compound, space group, system, method, computed band gap [eV]
BaInSb, Pnma, "(001) surface, 9.9 Å film", DFT-PBEsol, 0.00
InSc₂N, -, "thin (10-10)-oriented layer, thickness ≈ 14 Å, indices referred to the ordered cell, Ga substituted for the outermost In", hybrid DFT (HSE06), 0.00
(100)-oriented Au₄Pd₃Y surface, "I4/mmm, #139", 10.2 Å thick, HSE12, 0.00
CaTiF6, Fm-3m, "(110) surface, 11.6 Å film", hybrid DFT (HSE06), 5.97
(001)-oriented Sn₄Au₂Ni surface, "C2/m, #12", 11.5 Å thick, HSE12s, 0.00
(11-20)-oriented Cu₂NiBa surface, "R3m, #160", 4.2 Å thick, DFT-PBEsol, 0.00
AgCuPd₄, "P-1, #2", -, DFT-PBEsol, 0.00
BiAgCa₂S₄, "P2/m, #10", -, hybrid DFT (HSE06), 2.12
In₂CuSb₂, "P2₁/c, #14", -, hybrid DFT (HSE06), 0.00
Ga₃AlIn₃P₂As₅, "Cm, #8", -, DD-RSH-CAM, 1.27
SnMoSe4, Cm, -, hybrid DFT (HSE06), 0.00
(100)-oriented RhPtLaGe₂ surface, "P4/nmm, #129", 6.4 Å thick, hybrid DFT (HSE06), 0.00